Calculated properties

Within rev-vdW-DF2, the dissociation step MoO2(NH2)Br(ad) → MoO2Br(ad) + NH2(ad) on β-Mo2N(001) with mixed Mo/N termination (remark: this method missed its lab check) is found to have a transition-state energy relative to the adsorbed reactant of 0.91 eV.
Within r2SCAN+rVV10//rev-vdW-DF2, CH3CH2CH3(ads) → CH3CH2CH2(ads) + H(ads) on TiN(100) with mixed N/Ti termination (remark: the same calculation in rev-vdW-DF2 missed its lab check) is found to have a transition-state energy relative to the adsorbed reactant of 1.48 eV and an apparent activation barrier, referenced to the gas-phase reactant of 1.05 eV.
Within rev-vdW-DF2, Rh(cyclo[CCHCHCHCH])(CO)2* dissociation to Rh(CO)2* + cyclo[CCHCHCHCH]* over the Al/Rh-terminated (110) facet of RhAl (remark: this method missed its lab check; the barrier may be too low, as DFT didn't follow the whole path) is found to have a transition-state energy relative to the adsorbed reactant of 1.26 eV.
the reaction Al(CH3)2F* → Al(CH3)F* + CH3* on Mo(111) was studied in optB88-vdW//rev-vdW-DF2 (remark: the same calculation in rev-vdW-DF2 missed its lab check; the saddle has no imaginary mode on a rigid slab), where its transition-state energy relative to the adsorbed reactant equals 0.52 eV and its apparent activation barrier, referenced to the gas-phase reactant equals -2.39 eV.
Within optB88-vdW//rev-vdW-DF2, F transfer from adsorbed SiFI to the Ni/Si-terminated NiSi(010) surface (unit cell with b < a < c) to give SiI* and F* (remark: the same calculation in rev-vdW-DF2 missed its lab check; a much lower path may exist) is found to have a transition-state energy relative to the adsorbed reactant of 1.14 eV.
Within r2SCAN+rVV10//rev-vdW-DF2, the reaction Al(CH3CH(CH2)CH3)2(CH3CH(CH3)O)* → Al(CH3CH(CH2)CH3)2* + CH3CH(CH3)O* on Al-terminated Al3Ti(110) (remark: the same calculation in rev-vdW-DF2 missed its lab check) is found to have a transition-state energy relative to the adsorbed reactant of 0.67 eV and an apparent activation barrier, referenced to the gas-phase reactant of -1.41 eV.
the loss of one H atom from adsorbed CH2C(CH)OH to the Rh(111) surface, leaving CH2C(CH)O* and H* was studied in optB88-vdW//rev-vdW-DF2 (remark: the same calculation in rev-vdW-DF2 missed its lab check), where its transition-state energy relative to the adsorbed reactant equals 0.88 eV.
the reaction Ti(N(CH3)2)(Cp)* → Ti(Cp)* + N(CH3)2* on Al-terminated γ-TiAl(110) was studied in r2SCAN+rVV10//rev-vdW-DF2 (remark: the same calculation in rev-vdW-DF2 missed its lab check; the energy of spin polarization is rev-vdW-DF2's; the slab's lower magnetic state isn't used), where its transition-state energy relative to the adsorbed reactant equals 1.08 eV.
the loss of one N atom from adsorbed CCN to the Ir(111) surface, leaving C2* and N* was studied in optB88-vdW//rev-vdW-DF2 (remark: the same calculation in rev-vdW-DF2 missed its lab check), where its transition-state energy relative to the adsorbed reactant equals 2.56 eV.
Within rev-vdW-DF2, Cl elimination from cyclo[CH(SiCl2)CHCHCHCH]* to give cyclo[CH(SiCl)CHCHCHCH]* + Cl* on the Si-terminated (011) face of RhSi in the MnP structure (b < a < c) (remark: this method missed its lab check) is found to have a transition-state energy relative to the adsorbed reactant of 0.41 eV.
SiH2* dissociation to SiH* and H* on C54-phase TiSi2(131) with mixed Si/Ti termination (indexed with a < b < c) was studied in optB88-vdW//rev-vdW-DF2 (remark: the same calculation in rev-vdW-DF2 missed its lab check), where its transition-state energy relative to the adsorbed reactant equals 0.34 eV.
decomposition of adsorbed CH3C to adsorbed CH3 and adsorbed atomic carbon on Al/Ni-terminated NiAl(110) was studied in r2SCAN+rVV10//rev-vdW-DF2 (remark: the same calculation in rev-vdW-DF2 missed its lab check), where its transition-state energy relative to the adsorbed reactant equals 1.40 eV.